First-principles data

Os in P63/mmc, dissolved Pd
functional: optB86b-vdW on r²SCAN geometries
remark: the same calculation in r2SCAN missed its lab check on differences between solutes
equilibrium Ea for diffusion via vacancies, from the ground-state site: 6.01 eV